Calculated properties

| compound | space group | functional | result |
|---|---|---|---|
| Mg2Pd2In | P4/mbm | PBEsol, Reuss's bound at 300 K | PBEsol-calculated K_Reuss at 300 K 71 GPa |
| lithium silver sulfide Li3AgS2 | Ibam | r²SCAN+rVV10 | E_f -1.1 eV per atom |